Task: estimate the r2SCAN result for Sn2SrAs2 [R-3m].
Answer: heat of formation -0.6 eV per atom